{"compound": "Sr2MnSn2O8", "space_group": "C2/m", "method": "r²SCAN+U", "rms displacement u_rms of Sr along [100] at T = 298 K [Å]": 0.075, "b-axis RMS displacement of Sr at 298 K [Å]": 0.077, "rms vibrational amplitude of strontium in the c direction at 298 K [Å]": 0.090, "rms displacement u_rms of Mn along [100] at T = 298 K [Å]": 0.067, "b-axis RMS displacement of Mn at 298 K [Å]": 0.064, "rms vibrational amplitude of manganese in the c direction at 298 K [Å]": 0.057}
{"compound": "AgInP2Se6", "space_group": "P-31c, No. 163", "method": "r²SCAN+rVV10", "rms vibrational amplitude of selenium in the c direction at 298 K [Å]": 0.142, "rms thermal displacement of Se atoms normal to the c axis at 298 K [Å]": 0.119}
{"compound": "Ba3ZrF10", "space_group": "Cmcm, No. 63", "method": "DFT-r2SCAN", "rms displacement u_rms of F along [100] at T = 298 K [Å]": 0.114, "b-axis RMS displacement of F at 298 K [Å]": 0.136, "rms vibrational amplitude of fluorine in the c direction at 298 K [Å]": 0.133}
{"compound": "FrLaF4", "space_group": "Pnma, No. 62", "method": "DFT-r2SCAN", "rms displacement u_rms of Fr along [100] at T = 298 K [Å]": 0.107, "b-axis RMS displacement of Fr at 298 K [Å]": 0.131, "rms vibrational amplitude of francium in the c direction at 298 K [Å]": 0.124, "rms displacement u_rms of La along [100] at T = 298 K [Å]": 0.085, "b-axis RMS displacement of La at 298 K [Å]": 0.078, "rms vibrational amplitude of lanthanum in the c direction at 298 K [Å]": 0.090}
{"compound": "Al3BC3", "space_group": "P6_3cm, No. 185", "method": "DFT-r2SCAN", "rms vibrational amplitude of aluminum in the c direction at 298 K [Å]": 0.070, "rms thermal displacement of Al atoms normal to the c axis at 298 K [Å]": 0.064, "rms vibrational amplitude of boron in the c direction at 298 K [Å]": 0.066, "rms thermal displacement of B atoms normal to the c axis at 298 K [Å]": 0.073, "rms vibrational amplitude of carbon in the c direction at 298 K [Å]": 0.064, "rms thermal displacement of C atoms normal to the c axis at 298 K [Å]": 0.068}
{"compound": "YP5O14", "space_group": "C2/c, No. 15", "method": "DFT-r2SCAN", "rms displacement u_rms of O along [100] at T = 298 K [Å]": 0.112, "b-axis RMS displacement of O at 298 K [Å]": 0.110, "rms vibrational amplitude of oxygen in the c direction at 298 K [Å]": 0.106}
{"compound": "K2SiP2", "space_group": "Ibam, No. 72", "method": "r²SCAN+rVV10", "rms displacement u_rms of P along [100] at T = 298 K [Å]": 0.131, "b-axis RMS displacement of P at 298 K [Å]": 0.123, "rms vibrational amplitude of phosphorus in the c direction at 298 K [Å]": 0.104}
{"compound": "Cu2In2O5", "space_group": "Pna21", "method": "DFT-r2SCAN", "rms displacement u_rms of Cu along [100] at T = 298 K [Å]": 0.068, "b-axis RMS displacement of Cu at 298 K [Å]": 0.094, "rms vibrational amplitude of copper in the c direction at 298 K [Å]": 0.067, "rms displacement u_rms of In along [100] at T = 298 K [Å]": 0.069, "b-axis RMS displacement of In at 298 K [Å]": 0.065, "rms vibrational amplitude of indium in the c direction at 298 K [Å]": 0.068}
{"compound": "CsK2Yb(PO4)2", "space_group": "P-3m1", "method": "DFT-r2SCAN", "rms vibrational amplitude of cesium in the c direction at 298 K [Å]": 0.105, "rms thermal displacement of Cs atoms normal to the c axis at 298 K [Å]": 0.135, "rms vibrational amplitude of potassium in the c direction at 298 K [Å]": 0.158, "rms thermal displacement of K atoms normal to the c axis at 298 K [Å]": 0.113, "rms vibrational amplitude of ytterbium in the c direction at 298 K [Å]": 0.091, "rms thermal displacement of Yb atoms normal to the c axis at 298 K [Å]": 0.068}
{"compound": "K2Mo2O7", "space_group": "P-1, No. 2", "method": "DFT-r2SCAN", "rms displacement u_rms of K along [100] at T = 298 K [Å]": 0.153, "b-axis RMS displacement of K at 298 K [Å]": 0.154, "rms vibrational amplitude of potassium in the c direction at 298 K [Å]": 0.153, "rms displacement u_rms of Mo along [100] at T = 298 K [Å]": 0.111, "b-axis RMS displacement of Mo at 298 K [Å]": 0.098, "rms vibrational amplitude of molybdenum in the c direction at 298 K [Å]": 0.114}
{"compound": "Li2Ag3PuO6", "space_group": "C2/m, No. 12", "method": "DFT-r2SCAN", "rms displacement u_rms of Pu along [100] at T = 298 K [Å]": 0.082, "b-axis RMS displacement of Pu at 298 K [Å]": 0.081, "rms vibrational amplitude of plutonium in the c direction at 298 K [Å]": 0.087, "rms displacement u_rms of O along [100] at T = 298 K [Å]": 0.109, "b-axis RMS displacement of O at 298 K [Å]": 0.108, "rms vibrational amplitude of oxygen in the c direction at 298 K [Å]": 0.104}
{"compound": "calciborite (CaB2O4)", "space_group": "Pccn", "method": "DFT-r2SCAN", "rms displacement u_rms of O along [100] at T = 298 K [Å]": 0.085, "b-axis RMS displacement of O at 298 K [Å]": 0.098, "rms vibrational amplitude of oxygen in the c direction at 298 K [Å]": 0.068}
{"compound": "Ba2Sr2BiSbO", "space_group": "I4mm, No. 107", "method": "r²SCAN+rVV10", "rms vibrational amplitude of barium in the c direction at 298 K [Å]": 0.123, "rms thermal displacement of Ba atoms normal to the c axis at 298 K [Å]": 0.109, "rms vibrational amplitude of strontium in the c direction at 298 K [Å]": 0.109, "rms thermal displacement of Sr atoms normal to the c axis at 298 K [Å]": 0.094, "rms vibrational amplitude of bismuth in the c direction at 298 K [Å]": 0.097, "rms thermal displacement of Bi atoms normal to the c axis at 298 K [Å]": 0.102}
{"compound": "2H-ZnSe", "method": "DFT-r2SCAN", "rms vibrational amplitude of zinc in the c direction at 298 K [Å]": 0.111, "rms thermal displacement of Zn atoms normal to the c axis at 298 K [Å]": 0.112, "rms vibrational amplitude of selenium in the c direction at 298 K [Å]": 0.093, "rms thermal displacement of Se atoms normal to the c axis at 298 K [Å]": 0.097}
{"compound": "K2NaInP2", "space_group": "Ibam, No. 72", "method": "r²SCAN+rVV10", "rms displacement u_rms of K along [100] at T = 298 K [Å]": 0.155, "b-axis RMS displacement of K at 298 K [Å]": 0.139, "rms vibrational amplitude of potassium in the c direction at 298 K [Å]": 0.170, "rms displacement u_rms of Na along [100] at T = 298 K [Å]": 0.116, "b-axis RMS displacement of Na at 298 K [Å]": 0.149, "rms vibrational amplitude of sodium in the c direction at 298 K [Å]": 0.127}
{"compound": "Ca3Mo2O7", "space_group": "Cc, No. 9", "method": "r²SCAN+U", "rms displacement u_rms of O along [100] at T = 298 K [Å]": 0.083, "b-axis RMS displacement of O at 298 K [Å]": 0.084, "rms vibrational amplitude of oxygen in the c direction at 298 K [Å]": 0.085}
{"compound": "Hf5Te4", "space_group": "I4/m, No. 87", "method": "DFT-r2SCAN", "rms vibrational amplitude of hafnium in the c direction at 298 K [Å]": 0.086, "rms thermal displacement of Hf atoms normal to the c axis at 298 K [Å]": 0.076, "rms vibrational amplitude of tellurium in the c direction at 298 K [Å]": 0.078, "rms thermal displacement of Te atoms normal to the c axis at 298 K [Å]": 0.082}
{"compound": "Li2VBr4", "space_group": "Cmmm, No. 65", "method": "r²SCAN+U", "rms displacement u_rms of Li along [100] at T = 298 K [Å]": 0.187, "b-axis RMS displacement of Li at 298 K [Å]": 0.193, "rms vibrational amplitude of lithium in the c direction at 298 K [Å]": 0.179, "rms displacement u_rms of V along [100] at T = 298 K [Å]": 0.119, "b-axis RMS displacement of V at 298 K [Å]": 0.112, "rms vibrational amplitude of vanadium in the c direction at 298 K [Å]": 0.108}
{"compound": "Al2CO", "space_group": "Pna2_1, No. 33", "method": "DFT-r2SCAN", "rms displacement u_rms of Al along [100] at T = 298 K [Å]": 0.063, "b-axis RMS displacement of Al at 298 K [Å]": 0.063, "rms vibrational amplitude of aluminum in the c direction at 298 K [Å]": 0.065, "rms displacement u_rms of C along [100] at T = 298 K [Å]": 0.062, "b-axis RMS displacement of C at 298 K [Å]": 0.067, "rms vibrational amplitude of carbon in the c direction at 298 K [Å]": 0.068}
{"compound": "CoSO4", "space_group": "Cmcm", "method": "r²SCAN+U", "rms displacement u_rms of O along [100] at T = 298 K [Å]": 0.103, "b-axis RMS displacement of O at 298 K [Å]": 0.092, "rms vibrational amplitude of oxygen in the c direction at 298 K [Å]": 0.090}
{"compound": "MgFeGe2O6", "space_group": "C2/c", "method": "r²SCAN+U", "rms displacement u_rms of Mg along [100] at T = 298 K [Å]": 0.082, "b-axis RMS displacement of Mg at 298 K [Å]": 0.078, "rms vibrational amplitude of magnesium in the c direction at 298 K [Å]": 0.072, "rms displacement u_rms of Fe along [100] at T = 298 K [Å]": 0.077, "b-axis RMS displacement of Fe at 298 K [Å]": 0.070, "rms vibrational amplitude of iron in the c direction at 298 K [Å]": 0.070}
{"compound": "SrCu6P2", "space_group": "P4/mmm, No. 123", "method": "DFT-r2SCAN", "rms vibrational amplitude of strontium in the c direction at 298 K [Å]": 0.106, "rms thermal displacement of Sr atoms normal to the c axis at 298 K [Å]": 0.101, "rms vibrational amplitude of copper in the c direction at 298 K [Å]": 0.112, "rms thermal displacement of Cu atoms normal to the c axis at 298 K [Å]": 0.117, "rms vibrational amplitude of phosphorus in the c direction at 298 K [Å]": 0.112, "rms thermal displacement of P atoms normal to the c axis at 298 K [Å]": 0.092}
{"compound": "DyAl3(BO3)4", "space_group": "R32, No. 155", "method": "DFT-r2SCAN", "rms vibrational amplitude of oxygen in the c direction at 298 K [Å]": 0.079, "rms thermal displacement of O atoms normal to the c axis at 298 K [Å]": 0.068}
{"compound": "Sr2Pd3O8", "space_group": "C2/m", "method": "DFT-r2SCAN", "rms displacement u_rms of O along [100] at T = 298 K [Å]": 0.088, "b-axis RMS displacement of O at 298 K [Å]": 0.085, "rms vibrational amplitude of oxygen in the c direction at 298 K [Å]": 0.087}